Computed values

Formula & Case & Method & Remark & Bond dissociation enthalpy, ΔH_298 [kJ mol⁻¹] \\
\hline
the gas-phase reaction Zn(acac)2(py) → Zn(acac)2 + pyridine & acac: acetylacetonato, py: pyridine & r2SCAN-D4//PBE0-D3(BJ) & not checked against measurements & 45.4 \\